First-principles data

bond scission in Co(CH2CHCH2)(CO)3* to give Co(CH2CHCH2)(CO)2* and CO* on Si-terminated CoSi2(111) with a pre-existing Co adlayer of 6.1 atoms per nm² (periodic surface cell of 1.49 square nanometres) was studied in harmonic transition-state theory on rev-vdW-DF2 (remark: this method missed its lab check on clean surfaces' barriers; a bond is so stretched that an adsorbate may be little more than its pieces; the barrier may be far too high, as the path may not begin at the reactant's lowest pose; may be too fast, as any rise to the separated fragments isn't counted), where its log10 of the forward rate constant in s⁻¹ (200 °C) equals 6.7, its log10 of the forward rate constant in s⁻¹ (300 °C) equals 7.6 and its log10 of the forward rate constant in s⁻¹ (400 °C) equals 8.3.

Within harmonic transition-state theory on RPBE//rev-vdW-DF2, the reaction AlH3(N(CH3)3)* → AlH2(N(CH3)3)* + H* on Mo(110) precovered with 2.9 (CH3)3CN per nm² (periodic surface cell of 1.75 square nanometres) (remark: it may split as it lands; may be too fast, as any rise to the separated fragments isn't counted) is found to have a log10 of the forward rate constant in s⁻¹ (200 °C) of 12.0, a log10 of the forward rate constant in s⁻¹ (300 °C) of 12.2 and a log10 of the forward rate constant in s⁻¹ (400 °C) of 12.4.

Within harmonic transition-state theory on RPBE//rev-vdW-DF2, CH3CCH(ads) → CH2CCH(ads) + H(ads) on tetragonal MoSi2(110) (Mo/Si termination) is found to have a log10 of the forward rate constant in s⁻¹ (200 °C) of 2.5, a log10 of the forward rate constant in s⁻¹ (300 °C) of 4.4, a log10 of the forward rate constant in s⁻¹ (400 °C) of 5.6, a log10 of the backward rate constant in s⁻¹ (300 °C, per site at unit coverages) of 9.6 and a log10 of the reaction probability per collision from the gas (300 °C) of 0.0.

the reaction HN(CH3)2* → N(CH3)2* + H* on Al-terminated γ-TiAl(110) precovered with 17.5 Al per nm² (1.37 nm² cell) was studied in harmonic transition-state theory on optB88-vdW//rev-vdW-DF2 (remark: the same calculation in rev-vdW-DF2 missed its lab check on clean surfaces' barriers), where its log10 of the forward rate constant in s⁻¹ (200 °C) equals 7.2, its log10 of the forward rate constant in s⁻¹ (300 °C) equals 8.3, its log10 of the forward rate constant in s⁻¹ (400 °C) equals 9.0, its log10 of the backward rate constant in s⁻¹ (300 °C, per site at unit coverages) equals 3.5 and its log10 of the reaction probability per collision from the gas (300 °C) equals -0.1.